[r2SCAN] Cl-terminated Si0.5Ge0.5(100)-(2×1) (one Cl per dimer atom), one impact of a neutral 25 eV H atom, vertical incidence, aimed 0.1 Å from the highest Si, line passing 0.64 Å from an Cl at z = +1.9 Å and 0.10 Å from an Si at z = 0 (z up from the top), slab 0 K, at the projectile's peak force (remark: not checked against measurements; one trajectory, not a mean): E_pot − E_pot(slab at rest, projectile at ∞) = 9.19 eV
[r2SCAN+rVV10 on rescaled rev-vdW-DF2 geometries] substitutional Rh on one Si site 1.9 Å below the Si-terminated NbSi2(10-12) surface (remark: the same calculation in rev-vdW-DF2 missed its lab check on pure metals): substitution energy E_sub (Rh on the Si site, elemental solid reference states) = 0.99 eV, ΔE_seg (this site minus the equivalent site at 4.1 Å depth) = -0.50 eV
[r2SCAN molecular dynamics] fluorinated bixbyite In2O3(111), with 10.1 F per nm², recoil ejection of F from the surface, F knocked outward at 0° to the surface normal, no atom higher, 1 F-In bond to the substrate, 1.78 nm² supercell at 0 K (remark: not checked against measurements): residual outward Ek of escaped F (est., E_recoil = 4.362 eV) = 0.13 eV, residual outward Ek of escaped F (est., E_recoil = 6.334 eV) = 2.08 eV
[rev-vdW-DF2] reaction Sc(Me-amd)3* → Sc(CH3NC(CH3)NCH2)(Me-amd)2* + H* on Al/Sc-terminated Al3Sc(111) precovered with 2.0 Me-amd per nm², 2.03 nm² cell, Me-amd: N,N'-dimethylacetamidinate (remark: this method missed its lab check on clean surfaces' barriers; the layer rearranges into a higher form than its reference, and a lower one may exist; any barrier to entering the layer is left out): transition-state level on the energy profile, with the gas-phase reactant as zero = 0.22 eV
[r2SCAN ΔSCF on r2SCAN+rVV10 geometries] ZnO(10-10) (wurtzite, clean surface), F atom (in C5HF6O2; bonded to C; one of 6 alike) of reacted hexafluoroacetylacetone (enol) (split into C5HF6O2 (on Zn) and H (on O)), 0.75 nm⁻² coverage (remark: not checked against measurements; other products may be lower): core-level F 1s binding-energy shift relative to F bonded to C in gaseous Hhfac, a mean over 6 such atoms = -1.45 eV, initial-state part of the F 1s shift (relative to F bonded to C in gaseous Hhfac, a mean over 6 such atoms) = -0.28 eV, final-state (screening) part of the F 1s shift (relative to F bonded to C in gaseous Hhfac, a mean over 6 such atoms) = -1.17 eV
[DLPNO-CCSD(T)/CBS//B3LYP-D4 plus ωB97M-V/SMD solvation] H3PO4-promoted Si–N hydrolysis of the silicon nitride model cluster Si(NH2)3-NH2 in water, 3 extra explicit H2O, [etchant] = 1 M, associative pathway (remark: this method missed its lab check; the change with temperature is unreliable; ωB97M-V's Si-N barriers are far below those from measured etch rates): log10 of the Eyring rate constant per bond (s⁻¹) at 80 °C and 1 M etchant = 6.2, log10 of the Eyring rate constant per bond (s⁻¹) at 160 °C and 1 M etchant = 7.5
[r2SCAN] a-InGaZnO (In:Ga:Zn = 10:1:1), In atom (bonded to 6 O at 2.12 to 2.50 Å) (the higher in coupling of 2 such), quenched sample no. 6, free of defects (remark: such values missed their lab check, which had only other elements; a learned potential made the glass): ¹¹⁵In quadrupolar coupling constant C_Q = 158 MHz, EFG asymmetry parameter η = 0.79
[r2SCAN+rVV10] O2 adsorbed on hydroxylated monoclinic ZrO2(-111), with 2.3 terminal OH, 2.3 bridging OH and 2.3 H2O per nm², coverage 0.75 per nm², intact: deformation energy of the substrate = 0.01 eV, deformation energy of the adsorbate = 0.00 eV, interaction energy (E_int) of the distorted fragments, adsorbate and surface = -0.24 eV, E_ads,nl (nonlocal dispersion part of the adsorption energy) = -0.12 eV, ΔZPVE upon adsorption = 0.02 eV, highest normal-mode wavenumber of the adsorbate in the harmonic approximation = 1612 cm^-1
[r2SCAN+rVV10] Cl/Co(0001) with 1.6 Cl atoms nm⁻² adsorbed on the originally clean surface, cell area 0.63 nm² (remark: from a provisional projection): mean Cl-Co ICOHP (added Cl bonded to 3 Co, in an hcp hollow) = -1.55 eV, mean Cl-Co bond order ICOBI (added Cl bonded to 3 Co, in an hcp hollow) = 0.23
[HSE06] β-Ga2O3 (C2/m), F_O–Mg_Ga pair, charge +1, spin 1/2, on the O site with 3 Ga at a mean 1.91 Å and the Ga site with 6 O at a mean 2.00 Å, about C1 symmetry, nucleus: O with 2 Ga at 1.92 to 2.11 Å and 1 Mg at 2.13 Å, with the most spin: Fermi contact hyperfine coupling a_iso of ¹⁷O = -52.9 MHz, ¹⁷O dipolar hyperfine coupling T (A∥ = a_iso + 2T) = -129 MHz, eQV_zz/h at the ¹⁷O nucleus = -14.0 MHz, EFG asymmetry parameter η = 0.40, atomic spin population (Voronoi partitioning) = 0.875 electrons, PAW-sphere s spin population of the atom = 0.013 electrons
[r2SCAN] InAlP2 (P-4m2), Te on P's site: Q_Bader(Te), q = +1 = -1.06 e
[r2SCAN ΔSCF on r2SCAN+rVV10 geometries] MgO with a hydroxylated (111) face carrying bridging OH at an areal density of 13.1 nm⁻², F atom (in CF; bonded to C) of reacted CF2 (split into CHFO (with OH from the slab, with no bond to the surface) and F (on Mg)), 1.09 nm⁻² coverage (remark: not checked against measurements; other products may be lower): F 1s BE shift, initial-state part (reference: F bonded to C in gas-phase CF2) = -3.07 eV
[r2SCAN ΔSCF on r2SCAN+rVV10 geometries] Si-face 4H-SiC(0001) with 1 ML of H in on-top sites, surface Si atom (bonded to 3 C, and to F of the adsorbate; level with the adsorbate-free surface's top heavy atom; one of 2 alike) beside reacted ClF3 (split into ClF (with no bond to the surface) and 2 × F (on Si)), 1.02 nm⁻² coverage (remark: other products may be lower): Si 2p3/2 BE (vs. E_vac of the adsorbate-free surface, one-point calibration to experiment) = 106.28 eV, ΔEB(Si 2p3/2) relative to the substrate line = 0.65 eV, initial-state part of BE(Si 2p3/2) − BE(substrate Si 2p3/2) = 0.23 eV, final-state contribution to the Si 2p3/2 core-level shift relative to the substrate peak = 0.42 eV
[HSE06] tetragonal SrTiO3 (I4/mcm), Tc_Ti, charge +1, spin 1, about C1 symmetry, nucleus: O with 1 Tc at 1.93 Å, 1 Ti at 2.04 Å and 2 Sr at 2.69 Å, 1.93 Å from the atom with the most spin (remark: some of the distortion may be the host's own): oxygen-17 hyperfine interaction tensor eigenvalue closest to zero = 3.87 MHz, intermediate-magnitude principal value of the ¹⁷O hyperfine tensor = 6.82 MHz, principal component of A(¹⁷O) with the largest absolute value = -13.5 MHz, core correction A1c to the ¹⁷O Fermi-contact hyperfine coupling = 3.20 MHz
[HSE06 on r2SCAN geometries] indium gallium oxide (amorphous, 1 In per 2 Ga), In atom (bonded to 5 O at 2.04 to 2.26 Å), quenched sample no. 3, free of defects (remark: such values missed their lab check, which had only other elements; a learned potential made the glass): ¹¹⁵In quadrupolar coupling constant C_Q = -178 MHz
[transition-state theory on r2SCAN+rVV10] low-cristobalite SiO2(101) carrying 4.9 single (Q³) SiOH groups per 100 Å², reaction O-Si(SiCl3)Cl2* + H2 → O-SiH(SiCl3)Cl* + HCl (co-reactant's ligand exchange; following O-H* + Si2Cl6 → O-Si(SiCl3)Cl2* + HCl; the grafted Si is bonded to one O of the surface; SiCl3 = trichlorosilyl), simulation cell of area 1.63 nm² (remark: this method missed its lab check on barriers): log10 of the gas-surface reaction rate per available site (s⁻¹) at a reactant partial pressure of 1 Torr and 100 °C = -22.5, log10 of the gas-surface reaction rate per available site (s⁻¹) at a reactant partial pressure of 1 Torr and 200 °C = -16.9, log10 of the gas-surface reaction rate per available site (s⁻¹) at a reactant partial pressure of 1 Torr and 300 °C = -13.2, log10 of the gas-surface reaction rate per available site (s⁻¹) at a reactant partial pressure of 1 Torr and 400 °C = -10.7
[PBEsol on rescaled r2SCAN geometries] Al3Ir (P63/mmc), free-standing 1.94 nm thick (10-10) film, 16 atomic layers, both faces Al-terminated (remark: partly reconstructed from the ideal cut): N(EF) = 0.198 states/(eV atom)
[transition-state theory on rev-vdW-DF2//r2SCAN+rVV10] clean AlAs(001)-c(4×4)β, reaction Al(CH3)3(g) → Al(CH3)2* + CH3* (dissociative adsorption) at the two atoms of one dimer (bare As and bare As), the dimer is the middle one of its block, 1.28 nm² cell (remark: r2SCAN+rVV10 missed its lab check on barriers): log10 of the gas-surface reaction rate per available site (s⁻¹) at a reactant partial pressure of 1 Torr and 400 °C = -6.0, log10 of the gas-surface reaction rate per available site (s⁻¹) at a reactant partial pressure of 1 Torr and 550 °C = -4.7, log10 of the gas-surface reaction rate per available site (s⁻¹) at a reactant partial pressure of 1 Torr and 700 °C = -3.8, common logarithm of the rate coefficient in s⁻¹ for reaction from the adsorbed state at T = 400 °C = 1.3, common logarithm of the rate coefficient in s⁻¹ for reaction from the adsorbed state at T = 550 °C = 3.2, common logarithm of the rate coefficient in s⁻¹ for reaction from the adsorbed state at T = 700 °C = 4.5
[ωB97M-V/SMD//B3LYP-D4] the aqueous cleavage of the Hf-O bond of HfF3-OSi(OH)3 (a cluster model of a silicate of Hf) by HF, 3 further explicit waters, etchant at 1 mol/L, a path on which the metal first binds the new group (remark: this method missed its lab check; the metal has fewer neighbors than in many solids, so may react far more easily than its film; the metal may hold too few waters; ωB97M-V's barriers on metals are below measured ones; forms with a further bridge, which can be much lower, were left out): effective activation Gibbs energy at 25 °C (maximum rise above the lowest preceding minimum, reactants included) = 31.1 kJ/mol, log10 of the Eyring rate constant per bond (s⁻¹) at 25 °C and 1 M etchant = 7.3
[r2SCAN] A-La2O3, N_O–Si_La pair, charge q = -2, host site O (CN 6, d(O–La) = 2.73 Å): mean Bader charge on 2 O atoms at 1.9 Å from the defect centre = -1.54 e, La Bader charge (one atom, 3.0 Å from the defect center) = 2.04 e, mean Bader charge on 3 La atoms at 3.1 Å from the defect centre = 2.04 e, O Bader charge (one atom, 3.5 Å from the defect center) = -1.41 e, O Bader charge (one atom, 3.6 Å from the defect center) = -1.40 e, mean Bader charge on 2 O atoms at 3.8 Å from the defect centre = -1.35 e
[HSE06 on r2SCAN geometries] a-InGaZnO4, O atom (bonded to 1 In, 2 Ga and 1 Zn; 3.25 Å from the defect) at interstitial H (charge -1; as H on metal; nearest metals In at 1.8 Å, In at 2.2 Å, Zn at 2.4 Å, Ga at 3.1 Å and Ga at 3.3 Å) (remark: such values missed their lab check; a learned potential made the glass; usually not the lowest form at this charge; includes a lasting rearrangement of the glass): ¹⁷O QCC (C_Q) = -2.19 MHz
[HSE06 ΔSCF on r2SCAN+rVV10 geometries] amorphous Al2O3 surface with OH at an areal density of 7.2 nm⁻², C atom (in C16H41HfN4; bonded to 2 H, N and C; C-N 1.47 Å, C-C 1.53 Å) of reacted Hf(NEt2)4 (turned into C16H41HfN4 (with H from the slab, on O)), 0.45 nm⁻² coverage (remark: its lab check passed, but had no case like this; one small patch, and a learned potential made the glass; the surface is metastable, as it has a lower form; other products may be lower): C 1s BE (vs. E_vac of the adsorbate-free surface, one-point calibration to experiment) = 290.11 eV
[PBEsol] Re diffusion along the Σ5(310)[001] symmetric tilt GB in bcc Mo (remark: the same calculation in r2SCAN missed its lab check): segregation energy referenced to the solute's lowest-energy site in bulk Mo (negative values favor segregation) = -0.16 eV
[rev-vdW-DF2//r2SCAN+rVV10] Cl/Au(100) with 0.7 Cl atoms nm⁻² adsorbed on the originally clean surface, reaction 1/2 Cl2(g) → Cl(surface), cell area 1.34 nm² (remark: r2SCAN+rVV10 missed its lab check): mean differential reaction energy over the range from zero to this coverage = -1.30 eV
[transition-state theory on r2SCAN+rVV10 with PBEsol's prefactor] single adatom of Mn at a step of type A (square microfacet) on Hf(0001) (remark: this method missed its lab check on barriers; the search for paths was incomplete; a saddle lies slightly off the traced path; functionals disagree on its spin; the slab's magnetism may be an artefact; the prefactor is assumed, and may be tenfold off): k_hop,down per path (T = 25 °C) = 4.2e-06 s⁻¹, k_hop,down per path (T = 100 °C) = 0.014 s⁻¹, k_hop,down per path (T = 250 °C) = 150 s⁻¹, k_hop,down per path (T = 400 °C) = 26000 s⁻¹
[RPBE//rev-vdW-DF2] Si2H6* → SiH3SiH2* + H* step on Si-terminated t-WSi2(112) at a N(CH3)2 precoverage of 4.0 nm⁻², A = 1.24 nm²: reverse activation energy relative to the separately adsorbed products = 1.41 eV, transition-state level on the energy profile, with the gas-phase reactant as zero = 1.59 eV, change in transition-state energy from the clean surface, with both energies relative to the gas = 0.98 eV
[transition-state theory on RPBE with r2SCAN+rVV10's prefactor] single Zr atom adsorbed on Cu(110) (remark: the same calculation in r2SCAN+rVV10 missed its lab check on barriers; the adatom is metastable, as it's lower once it enters or rearranges the surface; the prefactor is assumed, and may be tenfold off; only a scale, as the barrier is under 3 kT): surface exchange rate per path for the adatom at 25 °C = 7.3e+11 s⁻¹, surface exchange rate per path for the adatom at 100 °C = 8.7e+11 s⁻¹, surface exchange rate per path for the adatom at 250 °C = 1.1e+12 s⁻¹, surface exchange rate per path for the adatom at 400 °C = 1.2e+12 s⁻¹
[r2SCAN] indium zinc oxide (amorphous, 2 In per 1 Zn), O atom (bonded to 4 In at 2.07 to 2.27 Å), quenched sample no. 3, free of defects (remark: such values missed their lab check; a learned potential made the glass): ¹⁷O QCC (C_Q) = -2.46 MHz, EFG asymmetry parameter η = 0.67
[HSE06 on r2SCAN geometries] Zn2SnO4 (P4122) doped to 1.5×10²¹ cm⁻³ with Sb on the Zn sublattice (6.25% of sites), periodically repeated neutral dopants, site with 4 O neighbors and point symmetry 2, r2SCAN lattice constants of the pristine host, no SOC (remark: not checked against measurements): EF relative to the CB edge (undoped host, rigid bands, equal number of added electrons) = 1.385 eV, density of states at the Fermi energy for a rigid-band model of the pristine host with equal electron density = 2.2e+21 per eV per cm³
[HSE06 ΔSCF on r2SCAN+rVV10 geometries] hydroxylated anatase TiO2(001) surface (4.7 terminal OH/nm²), C atom (in C3H9O3Ti; bonded to 3 H and O; one of 3 alike) of the adsorbed product of the step O-H* + Ti(OMe)4 → O-Ti(OMe)3* + MeOH, 0.78 nm⁻² coverage (remark: its lab check passed, but had no case like this; the real surface's full reconstruction is left out; the product may have lower forms): C 1s BE (vs. E_vac of the adsorbate-free surface, one-point calibration to experiment) = 291.82 eV
[RPBE] Al grain-boundary diffusion in fcc Rh along the Σ5 (210)[001] symmetric tilt boundary (remark: the same calculation in r2SCAN missed its lab check): activation energy for diffusion along [001] (including any defect formation energy) = 1.60 eV, activation energy for diffusion along [1-20] (including any defect formation energy) = 2.08 eV, minimum activation energy over directions, referenced to bulk diffusion = -1.61 eV, activation energy in the easiest direction minus the bulk value, plus the segregation energy = -1.88 eV
[PBEsol] layered hexagonal (held flat) GaN with Mg on 37.5% of the cation sites and W on 12.5% of the cation sites, stress-free, one quasi-random Ga24Mg18W6N48 cell (remark: not checked against measurements; an electronic state is unsure): total energy relative to the wurtzite structure = 106.7 meV per formula unit